Calculated properties

Cd2PbZnO4 (Amm2), at 6 GPa by PBE+D3(BJ) → average DOS within approximately ±0.2 eV of the Fermi level 0.114 states/eV per atom